We ran r²SCAN on Ag substituting for Ta in amorphous Ni50Ta50 (mean over sites) (remark: this method missed its lab check; a learned potential made the glass; only 2 sites gave a value; sites were chosen for an easy hop of the host's atom) and found that its activation energy of the vacancy hop relative to Ta's own (barrier difference less binding) is -0.16 eV.